Simulation summary

## bare CoSi2(111), ending in a Si-Co-Si trilayer, ordered monolayer of the thiol C6H6S (R-SH → RS* + ½ H2, R = phenyl), 3.28 molecules per nm², 2 per cell
optB88-vdW on rev-vdW-DF2 geometries results
remark: not checked against measurements; noisy by about 0.05 eV
work function of the unfunctionalized surface: 5.31 eV

## one V atom on free-standing monolayer 1H-WSe2 with two neighbouring Se vacancies in the upper face
RPBE on r²SCAN+rVV10 geometries results
remark: not checked against measurements
through-sheet diffusion barrier from above, starting at the landing site: 2.71 eV
ΔE‡ for upward passage through the sheet, relative to the landing site on the lower face: 0.42 eV

## Si(100)-(2×1), with one NH2 and one H on each dimer, and every NH2 on the same side of the row, etch step (*Si)2(*SiH)Si(NH2) + HF(g) + HF(g) → (*Si)2(*SiH)SiF + HF(g) + NH3(g) (HF replacing NH2, with a second HF as the proton's relay), 1.18 nm² cell
r²SCAN+rVV10 results
remark: this method missed its lab check on barriers; a higher saddle may lie on the way; the saddle covers only a later part of the step
Ea (from the adsorbed state): 0.44 eV
ETS (relative to separated reactants): -1.26 eV
overall Ea (max. rise from any state to a later one, incl. desorption): 0.86 eV

## wurtzite Al0.67Sc0.33N (0001) film on a Mo(110) bottom contact and under a W(110) top contact, electrodes shorted, 8 cation planes thick, ordered alloy with zigzag chains of the rarer cation, bcc Mo and bcc W strained to fit the film, abrupt single-domain model, polarized toward the top interface, at the interface that the polarization points away from
r²SCAN+rVV10 results
remark: not checked against measurements
number of contacts per unit area between film Sc and electrode Mo atoms: 15.7 per nm²
closest Sc(film)···Mo(electrode) contact: 2.74 Å
mean interfacial bond length between film Sc and electrode Mo: 3.28 Å

## Ni (Fm-3m), free-standing (111) nanofilm (thickness 1 nm), 5 atomic layers
PBEsol results
remark: not checked against measurements
energy ΔE above the bulk crystalline phase (T = 0 K): 0.297 eV per atom
energy relative to bulk, normalised to the nominal surface area (T = 0 K): 2.29 J m⁻²

## macedonite (O3PbTi), Nb_Pb
HSE06 results
emission bandwidth at 300 K for hole capture by a center of charge +2: 0.56 eV

## H interstitial near the interfaces of HfO2 on SiO2 on Si(001), 1.4 Å into the amorphous SiO2 from interface 1, the upper (001) face of Si against SiO2, bonded to 2 Si at charge +1, bonded to 1 Si at charge -1, Fermi level at the VBM of Si, against H2 molecules
HSE06 results
remark: one site in one model; its depth differs with its charge; not checked against measurements
E^f (q = +1): 0.53 eV

## 3C-SiC (F-43m), Fe on Si's site, 3C polytype, charge +2, spin 1, about Td symmetry, nucleus: Si with 4 C at 1.88 to 1.90 Å, 6.17 Å from the atom with the most spin, mean of 12 alike
PBEsol on HSE06 geometries results
remark: may be spin-contaminated
net unpaired spin inside the atomic Voronoi polyhedron: 0.001 electrons

## SiH4(a) + I(a) → SiH3(a) + HI(a) reaction on the Si-terminated (10-11) slab of hexagonal MoSi2
rev-vdW-DF2 results
remark: this method missed its lab check; the surface itself rearranges; only an estimate, as no saddle converged
reaction barrier referenced to the separately adsorbed reactants: 1.45 eV

## the reaction MoO2I2* + Si* → MoO2I* + SiI* on Mo(321) precovered with 5.4 Si per nm², 1.11 nm² cell
rev-vdW-DF2 results
Mo-I bond length in the transition state (breaking bond): 3.41 Å
r(I···Si) of the newly forming bond in the transition structure: 2.66 Å
imaginary frequency of the transition state (magnitude, rigid slab): 40 cm⁻¹
net atomic Bader charges summed over the adsorbate in the transition state: -1.91 e
ΔZPE‡ (forward): -0.01 eV

## GaP, Ru_Ga, charge -1, spin 1, about C3v symmetry, nucleus: Ga with 4 P at 2.37 to 2.38 Å, 3.84 Å from the atom with the most spin, mean of 3 alike
r²SCAN on HSE06 geometries results
remark: the ground state is unsure; the isotropic part lacks core polarization; in a test radical the isotropic part was over 25% off the all-electron value
A_iso(⁶⁹Ga): 64.0 MHz
b(⁶⁹Ga) (axial hf term, A∥ = a + 2b): 2.37 MHz

## a single Sn adatom at a B step (with a triangular microfacet) of Rh(111)
PBEsol results
energy change on moving from the terrace to the foot of the step: -0.820 eV

## polar orthorhombic (Pca21) ZrO2 with Ga on 6.25% of the cation sites and compensating vacancies on 1.56% of the O sites, clamped to the polar phase's (111) plane at 0% biaxial strain, in its own lowest orientation, one quasi-random Zr30Ga2O63 cell
PBEsol results
remark: not checked against measurements
ΔE relative to the polar Pca2_1 film: 0.0 meV per formula unit

## amorphous phase of In-Ga-Zn-O with 2:3:1 cation stoichiometry, Ga atom (neighbours O at 1.91, 1.94, 1.95 and 2.01 Å; H at 1.65 Å; nearest metal In at 2.87 Å; 1.65 Å from the defect) at an O vacancy with one H 2.0 Å away (charge -1; as H on metal; the missing O was bonded to 1 In and 2 Ga; the metals nearest to the vacant site are In at 1.5 Å, Ga at 2.0 Å, Ga at 2.6 Å, Zn at 3.3 Å and Ga at 3.4 Å)
LAK on r²SCAN geometries results
remark: such values missed their lab check; a learned potential made the glass; it may ionize in a larger cell; metals trap two of the electrons, and in HSE06 such forms are almost never as stable as charge +1
⁷¹Ga quadrupole coupling C_Q (eQV_zz/h): -12.7 MHz
quadrupole asymmetry parameter η: 0.79

## β-Si3N4(0001) functionalized with NH2 at 6.0/nm² and NH at 6.0/nm², band of the antisymmetric deformation of CH3 bonded to C (mixed with the bend of CH bonded to two C and Ru; 3 modes per cell) at the reacting site after the step N-H* + Ru(EtCp)(dmpd) → N-Ru(EtCp)* + Hdmpd (dmpd = 2,4-dimethylpentadienyl), 1.5 nm² cell
r²SCAN+rVV10 results
remark: the product may have lower forms
assigned motion's contribution to the vibrational band: 51 %

## Si/Ti-terminated TiSi(210) with one Ti atom 3.1 Å below the surface replaced by Rh, axes b < c < a
rev-vdW-DF2 results
h_Rh above the clean-surface top atomic plane: -3.08 Å
shift of Rh from its lattice site: 0.16 Å
nearest-neighbor Rh–Si distance: 2.47 Å
nearest-neighbor Rh–Ti distance: 2.98 Å
Rh Bader charge: -0.69 e
maximum host-atom displacement Δr_max: 0.13 Å

## AlP (F-43m) with 6.25% of the Al atoms replaced by Cd (1.5×10²¹ cm⁻³), periodic array of neutral dopants, at the undoped r2SCAN lattice, no spin-orbit coupling
HSE06 on r²SCAN geometries results
remark: this method missed its lab check
calculated band gap change of the undoped host at the same hole concentration in a jellium background: 0.023 eV
optical effective mass of the undoped host with the same number of holes in a jellium background: 0.637 mₑ
unscreened plasma energy of the undoped host at the same hole concentration with a jellium background: 1.81 eV

## AlF3/α-AlF3(01-12) with one AlF3 unit added, ligand transfer F* + AlCl(CH3)2 → Cl* + AlF(CH3)2, which hands Cl to the added Al atom (originally bonded to 5 F; already with 1 Cl in place of as many F), 1.92 nm² cell
RPBE//r²SCAN+rVV10 results
remark: not checked against measurements
pre-reaction adsorption energy, negative for a bound state: -0.97 eV
net reaction energy including product desorption, relative to the separated reactants: 0.36 eV
reaction energy before product desorption, relative to the separated reactants: -1.13 eV
product desorption energy: 1.49 eV

## Ga-Zn-O in the amorphous phase (Ga:Zn at. ratio 5:1), O atom (bonded to 3 Ga at 1.80 to 2.05 Å), defect-free, quenched sample 8
LAK on r²SCAN geometries results
remark: such values missed their lab check; a learned potential made the glass
¹⁷O quadrupole coupling C_Q (eQV_zz/h): -4.07 MHz

## MgO, F_O–V_Mg center, charge +2, spin 3/2, about C2v symmetry, nucleus: O with 6 Mg at 2.04 to 2.14 Å, 2.95 Å from the atom with the most spin, mean of 2 alike
HSE06 results
remark: HSE06, which gave the structure, may spread the hole too far
principal component of A(¹⁷O) with the smallest absolute value: 1.20 MHz
¹⁷O HFC principal value Aii (second largest in magnitude): 1.22 MHz
¹⁷O principal hyperfine coupling constant (largest in magnitude): -4.16 MHz
core-polarization contribution to the ¹⁷O isotropic hyperfine coupling constant: 1.43 MHz

## amorphous Ga-Zn oxide (Ga:Zn = 2:1), O atom (neighbours Ga at 1.89 Å (which has 4 O), Ga at 1.90 Å (4 O), Ga at 2.00 Å (5 O)), defect-free, quenched sample 7, 1 eV broadening, energy scale calibrated to ZnO's measured peak
r²SCAN with a full core hole results
remark: not checked against measurements; a learned potential made the glass
X-ray absorption cross-section σ at O K-edge peak 1 of 3: 1.24 Mb
absolute height of the 2nd of 3 peaks in the oxygen K-edge absorption spectrum: 1.40 Mb
O K-edge XANES peak cross-section (peak 3 of 3): 0.61 Mb

## GaF3(01-12) at its fivefold site, reaction Ga* + 3 F* + SiBr4(g) → Ga vacancy + GaF2Br(g) + SiFBr3(g) at a top Ga atom (originally bonded to 5 F), 2.01 nm² cell
r²SCAN+rVV10 results
remark: this method missed its lab check on which materials etch
overall reaction energy per atom removed: 3.64 eV

## free-standing (101)-oriented anatase TiO2 film (I41/amd, 6 cation layers thick), 2×1 cell, bare, doped with 2 Ga for Ti and 1 O vacancy per 39 Å² cell, dopants in the second cation layer
one-shot HSE06 on r²SCAN+rVV10 orbitals and geometries results
remark: the same calculation in r2SCAN+rVV10 missed its lab check
Ga segregation energy relative to the film center, negative when favorable: -0.002 eV per Ga

## amorphous Ga-Zn oxide (Ga:Zn = 1:2), O atom (bonded to 1 Ga and 3 Zn; 3.52 Å from the defect) at an O vacancy (charge +2; the missing O was bonded to 1 Ga and 2 Zn; nearest metals Zn at 1.8 Å, Ga at 1.9 Å, Zn at 2.2 Å, Ga at 3.1 Å and Zn at 3.4 Å)
r²SCAN results
remark: such values missed their lab check; a learned potential made the glass; includes a lasting rearrangement of the glass
¹⁷O quadrupole coupling C_Q (eQV_zz/h): 3.44 MHz
quadrupole asymmetry parameter η: 0.81